DFT results

Formula	Space group	System	Method	Remark	Electron band mass [m0]
Ruddlesden-Popper strontium orthostannate	I4/mmm	biaxially strained by +1% in the (001) plane, cell otherwise fixed	PBEsol+D3	-	0.35
orthorhombic LaInO3	Pnma	-0.75% uniaxial strain along [010]	PBE	-	0.48
benitoite-type barium zirconium silicate	-	-	PBE	doubtful	0.61
ZrTiO4	Pc	-3.6% biaxial strain in the (010) plane, other dimensions held	PBEsol	-	1.75